We ran r2SCAN meta-GGA on the (211) facet of orthorhombic MoYB4 (Pbam) (terminated by MoYB4 over MoYB4) and found that its mean of the two principal surface stresses (tension positive) is 2.1 N/m. When the (10-10) facet of hexagonal InNiY (P-62m) (terminated by Y over Ni) is calculated with r2SCAN meta-GGA, the mean of the two principal surface stresses (tension positive) is 0.6 N/m. We ran r2SCAN meta-GGA on the (001) facet of orthorhombic Au3Y (Pmmn) (terminated by 2 Au over YAu) and found that its mean of the two principal surface stresses (tension positive) is 2.2 N/m. When the (110) surface of MnSe2O5 (C2/c) (ending in Se over O) is calculated with r2SCAN+U, the mean of the two principal surface stresses (tension positive) is 1.1 N/m. We ran r2SCAN meta-GGA on the (0001) facet of hexagonal GaZnLa (P63/mmc) (terminated by half a plane of La over ZnGa) and found that its mean of the two principal surface stresses (tension positive) is 0.4 N/m. When the (100) facet of orthorhombic TiHfN (Cmmm) (terminated by Ti over Hf2N2) is calculated with r2SCAN meta-GGA, the mean of the two principal surface stresses (tension positive) is 1.2 N/m. We ran r2SCAN meta-GGA on the (010) facet of monoclinic W2CuYbO8 (P2/c) (terminated by 4 O over Yb) and found that its mean of the two principal surface stresses (tension positive) is 1.0 N/m. We ran r2SCAN meta-GGA on the (110) facet of cubic IrFe3 (Fm-3m) (terminated by IrFe3 over IrFe3) and found that its mean of the two principal surface stresses (tension positive) is 2.6 N/m. We ran r2SCAN+rVV10 on the (10-1) facet of monoclinic AlBiS3 (P21/c) (terminated by S over S and S) and found that its mean of the two principal surface stresses (tension positive) is 0.3 N/m. When the (100) facet of cubic HfSb (P213) (terminated by HfSb over HfSb) is calculated with r2SCAN meta-GGA, the mean of the two principal surface stresses (tension positive) is 1.9 N/m. When the (111) facet of A15 V3Si (terminated by half a plane of V over Si) is calculated with r2SCAN meta-GGA, the mean of the two principal surface stresses (tension positive) is 1.1 N/m. We ran r2SCAN meta-GGA on the (331) facet of cubic HgF2 (terminated by F over Hg) and found that its mean of the two principal surface stresses (tension positive) is 1.5 N/m.